According to DFT (r2SCAN), V2WMo (space group Fm-3m) has a density of 11.04 g/cm³, a ⟨dNN⟩ of 2.651 Å, a length of lattice vector a of 6.123 Å and an average distance from the V site to its 8 nearest neighbors of 2.651 Å. According to DFT (r2SCAN), tetragonal Mo2 Ru4 Si5 Ta1 (space group I4/mmm, No. 139) has a density of 9.461 g/cm³, a ⟨dNN⟩ of 2.578 Å, a length of lattice vector a of 4.215 Å, a c lattice constant of 18.13 Å and an average distance from the Ta site to its 8 nearest neighbors of 2.616 Å. At the DFT (r2SCAN) level, Nb4AlC2P (space group P-6m2) shows a density of 6.648 g/cm³, a ⟨dNN⟩ of 2.327 Å, a length of lattice vector a of 3.211 Å, a c lattice constant of 12.69 Å and an average distance from the Al site to its 6 nearest neighbors of 2.877 Å. According to DFT (PBEsol), monoclinic Ga4 Lu1 S8 Sc1 (space group C2/m, No. 12) has a density of 4.431 g/cm³, a ⟨dNN⟩ of 2.398 Å, a length of lattice vector a of 12.83 Å, a b-axis lattice constant of 7.268 Å, a c lattice constant of 7.406 Å and a lattice parameter β (conventional cell) of 125.0 deg.